Task: estimate the r2SCAN meta-GGA result for an O atom (bonded to 2 In and 1 Ga; 3.29 Å from the defect) at an O vacancy holding one H (charge +1; as H on metal; the missing O was bonded to 2 In and 1 Zn; nearest metals In at 2.0 Å, In at 2.2 Å, Zn at 2.6 Å, Ga at 3.4 Å and Ga at 3.6 Å) in amorphous form of InGaZnO4 (remark: not checked against measurements; a learned potential made the glass; includes a lasting rearrangement of the glass; without the cell's charged background, about 0.2 eV higher per unit of positive charge; with the core hole its sign may differ).
Answer: O 1s XPS binding energy shift (initial-state approximation) referenced to the mean of all O sites in the defect-free film -0.32 eV and initial-state ΔBE(O 1s) vs. the same atom without the defect 0.17 eV